Computed values

mTASK predicts that RbAlBiH (P3m1) has a computed energy gap of 2.10 eV.

HSE06 hybrid DFT gives the (11-20) surface of La2IrAg (R-3m) (12.6 Å film) a computed energy gap of 0.00 eV.

HSEsol gives tetragonal Cs₃Ag₂Cl₃I₂ (I4/mmm, tetragonal) a computed energy gap of 2.13 eV.

HSE06 hybrid DFT predicts that TiMoSi (P-62m) has a computed energy gap of 0.00 eV.

HSE06 hybrid DFT gives tetragonal SrCuNiP₂(100) surface (I4̄m2, tetragonal) (8.0 Å film) a computed energy gap of 0.00 eV.

r2SCAN meta-GGA gives tetragonal Y₂Pt₂Bi(100) surface (P4/mbm, tetragonal) (3.9 Å film) a computed energy gap of 0.00 eV.

WC predicts that CsFe2Sb2 (I4/mmm) has a computed energy gap of 0.00 eV.

HSE06 hybrid DFT gives orthorhombic Y₇Pd₂S₂ (Imm2, orthorhombic) a computed energy gap of 0.00 eV.